Simulation summary

## the second transition state in the aqueous cleavage of the Si-O bond of Si(CH3)2-O in the ring Si(CH3)2O(SiH2O)3 (a cluster model of a low-k organosilicate) by acid hydrolysis with H3O⁺, 3 further explicit waters, etchant at 1 mol/L, associative path; at this point: Si-O breaks and H transfer
ωB97M-V/SMD//B3LYP-D4 results
Si-O Wiberg bond order (bond to the leaving group): 0.20
IAO atomic charge at the Si centre: 1.65 e
IAO-derived partial atomic charge on the O being displaced: -0.86 e

## first transition state in the aqueous cleavage of the Si-O bond of SiF-O at a corner of the prism Si6O9, on the edge between its two triangles, whose other corners bear H (a cluster model of SiO2) by F⁻, 3 further explicit waters, etchant at 1 mol/L, associative path; at this point: Si-F forms
ωB97M-V/SMD//B3LYP-D4 results
Si-O Wiberg bond order (bond to the leaving group): 0.72
IAO atomic charge at the Si centre: 1.98 e
IAO-derived partial atomic charge on the O being displaced: -1.00 e
Si-F WBO (bond being formed): 0.10

## second intermediate in the aqueous cleavage of the Si-O bond of Si(OSiH3)3-OH (a cluster model of SiO2) by water (helped by F⁻), 3 further explicit waters, etchant at 1 mol/L, associative path; at this point: adduct
ωB97M-V/SMD//B3LYP-D4 results
Si-O Wiberg bond order (bond to the leaving group): 0.33
IAO atomic charge at the Si centre: 1.86 e
IAO-derived partial atomic charge on the O being displaced: -0.72 e

## first activated complex formed as HF splits the silicon–oxygen bond of SiF3-OSiH3 (a cluster mimicking SiO2) in aqueous solution, 1 further explicit water, etchant at 1 mol/L, associative path; at this point: Si-F forms and H transfer
ωB97M-V/SMD//B3LYP-D4 results
Si-O Wiberg bond order (bond to the leaving group): 0.76
IAO atomic charge at the Si centre: 2.08 e
IAO-derived partial atomic charge on the O being displaced: -1.02 e
Si-F WBO (bond being formed): 0.23

## second transition state in the aqueous cleavage of the Si-O bond of SiF3-OTi(OH)3 (a cluster model of a silicate of Ti) by water, 3 further explicit waters, in pure water, associative path; at this point: H transfer
ωB97M-V/SMD//B3LYP-D4 results
Si-O Wiberg bond order (bond to the leaving group): 0.53
IAO atomic charge at the Si centre: 2.01 e
IAO-derived partial atomic charge on the O being displaced: -0.86 e

## first transition state in the aqueous cleavage of the Si-O bond of Si(OH)3-OGe(OH)3 (a cluster model of SiGe's oxide) by HF with HCl, 3 further explicit waters, etchant at 1 mol/L, its parts already together, associative path; at this point: Si-F forms
ωB97M-V/SMD//B3LYP-D4 results
Si-O Wiberg bond order (bond to the leaving group): 0.70
IAO atomic charge at the Si centre: 1.92 e
IAO-derived partial atomic charge on the O being displaced: -0.97 e
Si-F WBO (bond being formed): 0.21

## the third transition state in the aqueous cleavage of the Si-O bond of Si(OH)2F-OSiH3 (a cluster model of SiO2) by HF, 2 further explicit waters, etchant at 1 mol/L, associative path; at this point: Si-O breaks
ωB97M-V/SMD//B3LYP-D4 results
Si-O Wiberg bond order (bond to the leaving group): 0.22
IAO atomic charge at the Si centre: 2.00 e
IAO-derived partial atomic charge on the O being displaced: -0.86 e

## the third transition state in the aqueous cleavage of the Si-O bond of Si(NH2)3-OSiH3 (a cluster model of silicon oxynitride) by F⁻ with NH4⁺, 3 further explicit waters, etchant at 1 mol/L, its parts already together, associative path; at this point: Si-F forms
ωB97M-V/SMD//B3LYP-D4 results
Si-O Wiberg bond order (bond to the leaving group): 0.67
IAO atomic charge at the Si centre: 1.81 e
IAO-derived partial atomic charge on the O being displaced: -1.01 e
Si-F WBO (bond being formed): 0.09